Computed values

Formula, System, Functional, Remark, Result
tetragonal (P42/nmc) Hf0.5Zr0.5O2 with Eu on 18.8% of the cation sites and compensating vacancies on 4.69% of the O sites, "stress-free, one quasi-random Hf13Zr13Eu6O61 cell", r2SCAN+rVV10, "the tetragonal cell is distorted, and is tetragonal only on average; nearer to cubic than to tetragonal", average Born effective charge of Eu 4.05 e; average Born effective charge of Hf 5.25 e; average Born effective charge of Zr 5.35 e; average Born effective charge of O -2.66 e
tetragonal P42/nmc HfO₂ with Eu substituting 12.5% of the cation sites and charge-compensating vacancies on 3.12% of the O sites, "stress-free, one quasi-random Hf28Eu4O62 cell", r2SCAN+rVV10, "the tetragonal cell is distorted, and is tetragonal only on average", average Born effective charge of Eu 4.04 e; average Born effective charge of Hf 5.20 e; average Born effective charge of O -2.61 e